MS2 run on SnZrSe2Te2, ultrathin sheet finished: mean density of states in a window of roughly ±0.2 eV centred on E_F = 0.261 states/eV per atom